First-principles data

Formula & Space group & Case & Functional & Share of the equilibrium shape on {001} [%] \\
\hline
Ca$_5$Si$_2$IF & I4/mcm & face: (0 0 1) & r2SCAN meta-GGA & 34 \\